First-principles data

DFT-HSE06 predicts that Fe on the Al site in corundum (aluminum(III) oxide) (charge +2, 3 unpaired electrons) has an on-site force constant of Fe (softest direction) of 33.4 eV/Å², an on-site force constant of Fe (intermediate direction) of 35.3 eV/Å² and an on-site force constant of Fe (stiffest direction) of 35.3 eV/Å².
r2SCAN+rVV10 predicts that pinacolborane adsorbed on bare W(110) (1.13 nm² cell) has a shortest distance from the molecule's B to the surface's W of 2.29 Å, a shortest distance from the molecule's H to the surface's W of 1.81 Å, a shortest distance from the molecule's O to the surface's W of 2.24 Å, an elongation of the molecule's most stretched B-H bond on adsorption of 18 % and a net Bader charge of the adsorbed molecule of -0.73 e.